When a substitutional iron impurity at the silicon site (FeSi) (site 2 of 2) in HfZrSi2O8 (I-4m2) (25% Fe doping) is calculated with LAK, the total spin magnetic moment of the cell is 4 μB and the largest on-site spin moment is 3.365 μB.